Within DFT (LDA), a sheet of Ga2SeS (P63mc) (4 layers) is found to have a calculated smallest direct gap of 1.143 eV.
Within DFT-PBEsol, the (11-20) facet of ScInN2 (scandium indium nitride) (R-3m, #166) (9.8 Å thin film) is found to have an ionization potential of 4.3 eV.
Within DFT-PBE, RbNiFeAs2 (rubidium nickel iron arsenide) (I-4m2, #119) is found to have a density of states within about 0.2 eV of the Fermi level of 0.511 states/eV per atom.
A two-dimensional (2D) nanosheet of SnSSe (P21/m, #11) (2-layer) was studied in DFT (LDA), where its ionization potential equals 6.3 eV.
Within DFT-r2SCAN, YSc2InAlN5 (Imm2, #44) is found to have a volume of 12 Å³/atom.
A sheet of HfZr2S6 (C2/m) (1 layer) was studied in PBE+D3(BJ), where its calculated smallest direct gap equals 1.238 eV.
Within DFT-PBE, GaAlAs2 (Pmn21) is found to have a formation energy of -0.4 eV/atom.
Within r2SCAN+D3(BJ)-ATM, neutral Va(Se) (site 5 of 5) in Ga8Se5S3 (P3m1, #156) (vs. pure elements, 48 atoms/cell) is found to have a formation energy of 3.0 eV.
Within DFT-PBE, neutral Si(Ge) in Ti2SiGe (P2/m, #10) (supercell size: 24 atoms) is found to have a mean outward shift of the defect site's first shell of neighbours of -0.026 Å and a largest shift of a host atom of 0.081 Å.
Within MACE-MPA-0 (machine-learned potential), a neutral I-on-Cl antisite in Cs2ClI (R-3m) (28-atom cell, from the pure elements) is found to have a formation energy of 0.8 eV.
Within DFT-PBEsol, Mg4Cr4P4Br3Cl (Imm2) is found to have a formation energy of -0.3 eV/atom.
Within DFT (LDA), In2BiP (indium bismuth phosphide) (P4mm, #99) is found to have a density of states within about 0.4 eV of the Fermi level of 0.310 states/eV per atom.